Calculated properties

* ordered SrTe₀.₇₅Se₀.₂₅ (No. 13), (101̄) surface, Sr₄Te₃Se-terminated, with Sr₄Te₃Se beneath, from the bulk band edges: HSE06 electron affinity 2.35 eV
* ordered Cd₀.₅Zn₀.₅Te₀.₅Se₀.₅ (No. 9), (001) surface, terminated by Cd (out of CdZn), with TeSe beneath, from the bulk band edges: HSE06 electron affinity 3.76 eV
* ZnPdF5 (C2/c), (11-1) surface, ending in Zn over 2 F, from the bulk band edges: r²SCAN electron affinity 6.86 eV
* CuV₃O₈ (copper vanadium oxide) (No. 2), (102̄) surface, O-terminated, with O beneath, from the bulk band edges: HSE06 electron affinity 6.08 eV
* La₃NS₃ (No. 62), (101) surface, terminated by S (out of LaS₂), with LaS (out of LaS₂) and La beneath, from the bulk band edges: HSE06 electron affinity 3.38 eV
* SrZn(CO₃)₂ (No. 148), (011̄2) surface, terminated by half a layer of O, with C, O, half a layer of O and SrZn beneath, from the bulk band edges: r²SCAN electron affinity 2.43 eV
* Mg₂PdO₄ (magnesium palladium oxide) (No. 65), (010) surface, O-terminated, with 2 Mg beneath, from the bulk band edges: r²SCAN electron affinity 3.73 eV
* CaB₄O₇ (calcium tetraborate) (No. 31), (010) surface, terminated by 2 O, with CaB₂ beneath, from the bulk band edges: r²SCAN electron affinity 0.27 eV
* KAu(SO₄)₂ (No. 15), (010) surface, terminated by 2 O, with 2 O and 2 O beneath, from the bulk band edges: r²SCAN electron affinity 6.00 eV
* La₁₁Mn₃C₁₈ (lanthanum manganese carbide) (No. 148), (0001) surface, La-terminated, with La₉Mn₃C₁₈ beneath, from the bulk band edges: HSE06 electron affinity 2.55 eV
* AlZrSbO6 (P42nm), (111) surface, ending in AlO2 over O and Zr, from the bulk band edges: HSE06 electron affinity 3.91 eV
* K₂CdCr₂O₈·2H₂O (No. 2), (011̄) surface, KH-terminated, with O beneath, from the bulk band edges: HSE06 electron affinity 2.64 eV
* HgCN₂ (mercury(II) cyanamide) (No. 14), (001) surface, N-terminated, with N and C beneath, from the bulk band edges: r2SCAN+rVV10 electron affinity 3.07 eV
* K₂MnP₂S₆ (No. 14), (011) surface, KS₂-terminated, with K beneath, from the bulk band edges: HSE06 electron affinity 2.17 eV
* AgAuS4 (P2/c), (110) surface, ending in S over S, from the bulk band edges: r²SCAN electron affinity 4.99 eV
* SrLaO2(O2) (Cm), (100) surface, ending in O over O, O and Sr, from the bulk band edges: HSE06 electron affinity 4.37 eV
* Sc₂CrF₈ (scandium chromium fluoride) (No. 12), (010) surface, terminated by 2 F, with Sc₂CrF₄ beneath, from the bulk band edges: HSE06 electron affinity 2.00 eV
* NaYTiO₄ (sodium yttrium titanium oxide) (No. 57), (100) surface, Na-terminated, with O beneath, from the bulk band edges: r²SCAN electron affinity 2.08 eV
* β-germanium nitride, (101̄0) surface, Ge-terminated, with N beneath, from the bulk band edges: r²SCAN electron affinity 3.38 eV
* La₂OSeF₂ (No. 166), (101̄7) surface, F-terminated, with O beneath, from the bulk band edges: r²SCAN electron affinity 2.31 eV
* Mg₃Nb₆O₁₁ (magnesium niobium oxide) (No. 164), (011̄1) surface, terminated by half a layer of Mg, with Nb beneath, from the bulk band edges: HSE06 electron affinity 1.99 eV
* Na(CH₄ON₂)Cl·H₂O (No. 5), (201̄) surface, H-terminated, with HCl beneath, from the bulk band edges: HSE06 electron affinity 1.15 eV
* Sr₄As₂Te (No. 227), (111) surface, terminated by half a layer of As, with Te beneath, from the bulk band edges: r2SCAN+rVV10 electron affinity 3.43 eV
* CaSi₂B₂O₈ (No. 2), (11̄0) surface, terminated by 2 B, with CaO₄ beneath, from the bulk band edges: HSE06 electron affinity -0.83 eV
* PtSnTe (platinum tin telluride) (No. 198), (110) surface, terminated by 2 Te, with Pt₂SnTe beneath, from the bulk band edges: HSE06 electron affinity 5.14 eV
* ordered ZnSnAs₁.₅P₀.₅ (No. 5), (001) surface, terminated by half a layer of As, with Zn beneath, from the bulk band edges: HSE06 electron affinity 3.97 eV
* AgAlGeO₄ (No. 82), (112) surface, terminated by half a layer of O, with 2 O and AgAlGe beneath, from the bulk band edges: HSE06 electron affinity 4.78 eV
* rutile (titanium dioxide), (100) surface, O-terminated, with Ti beneath, from the bulk band edges: HSE06 electron affinity 5.15 eV [expt.: TiO2 (rutile, P42/mnm): electron affinity = 4 eV]
* AgGaGeSe₄ (No. 82), (001) surface, terminated by 2 Se, with AgGa beneath, from the bulk band edges: HSE06 electron affinity 4.08 eV
* SnGe₂O₆ (No. 15), (111̄) surface, O-terminated, with Ge beneath, from the bulk band edges: r²SCAN electron affinity 5.86 eV
* Ti(CO₃)₂ (titanium(IV) carbonate) (No. 14), (001) surface, terminated by half a layer of O, with C, 2 O, Ti, 2 O, C and 2 O beneath, from the bulk band edges: HSE06 electron affinity 5.96 eV
* KC₆O₃NH₂Cl₂ (No. 2), (001) surface, Cl-terminated, with H beneath, from the bulk band edges: HSE06 electron affinity 3.74 eV